Compound, Case, Method, Remark, Result
Sn at the (20-21)[1-210] symmetric tilt grain boundary in hcp Ru, "substituting for Ru 1.2 Å from the boundary plane, one solute atom per 0.72 nm²", DFT-r2SCAN, this method missed its lab check, E_seg vs. substitutional solute in bulk Ru (E_seg < 0: segregation favored) -0.24 eV
"initially bare Si(100), with buckled dimers (p(2×2)), after adsorbing 5.1 I per nm²", "reaction HI(g) → I(surface) + 1/2 H2(g), 1.18 nm² cell", r2SCAN+rVV10, this method missed its lab check on metals, average ΔE of reaction over the coverage range from zero to the present coverage -1.94 eV
wurtzite ZnO with germanium substituted on 2.08% of cation sites and a compensating cation-vacancy concentration of 2.08% of cation sites, "zero stress, single Zn46GeO48 SQS, homogeneous polarization switching via the nonpolar h-BN-like phase", r2SCAN+rVV10, -, mean distance moved by the anions relative to the cations 1.249 Å; path-averaged Z* per anion -1.99 e
an O vacancy near the interface of amorphous La2O3 on amorphous SiO2, "5.9 Å into the amorphous SiO2 from interface 1, total charge 0, reaction: Si-Si + HF → Si-F + H-Si", RPBE + transition-state theory with a kT/h prefactor, one path at one site in one model; an end point may not be fully relaxed; not checked against measurements, "order of magnitude, log10(k/s⁻¹), of the forward rate with zero-point vibrational energy correction at 125 °C 2.6; order of magnitude, log10(k/s⁻¹), of the forward rate with zero-point vibrational energy correction at 400 °C 7.1; common logarithm of the zero-point-corrected back-reaction rate in s⁻¹ at 125 °C -17.8; common logarithm of the zero-point-corrected back-reaction rate in s⁻¹ at 400 °C -5.0"
an extra Ag atom in amorphous Zn2SiO4, "charge +1, mean over cells", r2SCAN+rVV10 on r2SCAN geometries, not checked against measurements; a learned potential made the glass, overall barrier to travel 10 Å from the most stable position 1.73 eV
"Ca,W-codoped polar orthorhombic Hf0.5Zr0.5O2 (Pca2₁) with 3.12% Ca and 3.12% W on the cation sites", "σ = 0, Hf15Zr15CaWO64 SQS (one configuration), homogeneous P reversal through P4_2/nmc", DFT (LDA), not checked against measurements, "polarization switching barrier 46.9 meV per formula unit; ΔE between final and initial polarization states, E_final − E_initial, with dopants kept on their original sites -2.0 meV per formula unit; P_sp (half the switching charge along c) 56.2 μC cm⁻²"
reaction Ir(acac)(CO)2(g) + 27/4 O2(g) → Ir(s) + 7 CO2(g) + 7/2 H2O(g), acac: acetylacetonate, ωB97M-V with measured sublimation enthalpies, this method missed its lab check, ΔH_r at 298 K -29.81 eV
the gas-phase protolysis WCl3I3 + HI → WCl2I4 + HCl, -, ωB97X-D3(BJ), -, W–I internuclear separation for the new bond in the first-listed product 2.60 Å; Mayer bond order of the new W-I bond in the first product 1.25; q_Hirshfeld(W) in product 1 0.37 e; d(H–Cl) of the new bond in the second product 1.28 Å; Mayer bond order of the new H-Cl bond in the second product 0.99
"α-quartz SiO2(0001) with 9.7 geminal silanols per nm², after 9.7 exchanges per nm² of OH for Cl", "one impact of a neutral 50 eV Ar atom, incident along the normal, aimed at a point 0.1 Å from the highest Si atom, on a line that passes 1.31 Å from Cl 1.5 Å above the top and 0.10 Å from Si at the top, slab at 0 K, depths below the host's highest atom, negative above it", r2SCAN molecular dynamics, "one trajectory, not a mean", ΔPE at 28.1 fs 17.83 eV; ΔPE at 30.6 fs 18.36 eV; ΔPE at 51.4 fs 24.14 eV; ΔPE at 96.8 fs 27.93 eV; ΔPE at 119.3 fs 26.06 eV; ΔPE at 166.5 fs 23.53 eV
"OH/H-terminated Ge(100)-(2×1) (one of each per dimer, all OH on one side of the row)", "etch step (*Ge)2(*GeH)Ge(OH) + HF(g) + H2O(g) → (*Ge)(*GeH)GeF(OH) + *GeH + H2O(g) (HF breaking the Ge-Ge back bond, with H2O as the proton's relay), at the Ge coordinated before reaction to one O (1.80 Å) and three Ge (2.44, 2.45, 2.52 Å), the 2.44 Å bond breaking, 1.28 nm² cell", r2SCAN+rVV10, not checked against measurements, "energy of co-adsorption of both molecules prior to reaction (exothermic negative) -1.62 eV; relative energy of the separated products (separated reactants = 0) -0.13 eV; energy of reaction for the most favourable site examined, with reactants and products at infinite separation -0.19 eV; energy of the adsorbed products relative to the separated reactants -0.74 eV; desorption energy E_des of the volatile product 0.61 eV"
GaAs (gallium(III) arsenide), "arsenic-site chlorine (ClAs), M_tot = 0 μ_B at q = +2, M_tot = 1 μ_B at q = +1", DFT-HSE06, "one charge is never the lowest (negative U); from an extrapolated curve; such barriers missed their lab check, and real ones can be far lower", classical hole capture barrier at charge +1 from the configuration coordinate diagram 0.27 eV
clean monoclinic ZrO2(-111) slab, "C atom (bonded to 3 F and C; one of 2 alike) of intact adsorbed hexafluoroacetylacetone (enol), surface concentration Γ = 0.75 nm⁻²", PBEsol ΔSCF on r2SCAN+rVV10 geometries, "not checked against measurements; at best metastable, as a reacted form is lower", "C 1s core-level shift relative to C bonded to 3 F and C in gas-phase Hhfac, averaged over 2 such atoms -1.63 eV"